Calculated properties

PBEsol run on BaSrLu2Se6 (space group Cm) finished: modulus of rigidity (Hill average) = 14.85 GPa, VRH Young's modulus = 38.33 GPa, Voigt-Reuss-Hill Poisson ratio ν_VRH = 0.291, longitudinal sound velocity vl (polycrystalline) = 2.939 km s⁻¹, transverse acoustic velocity vT in polycrystalline form = 1.597 km s⁻¹
r2SCAN run on ordered Ru2NiAl0.5In2.5 (space group #139) finished: volumetric mass density = 10.01 g/cm^3, mean nearest-neighbour (NN) spacing = 2.712 angstrom, a = 4.488 angstrom, cell length c = 18.48 angstrom, mean Ru-site bond distance (CN = 14) = 2.903 angstrom
r2SCAN run on Bi3SbO8 (space group #2) (remark: doubtful) finished: direction-averaged hole mass mh (harmonic mean) = 2.851 mₑ
GFN1-xTB (tight binding) run on B5N2As2Sb (space group #160) finished: volume = 11.2 Å³ per atom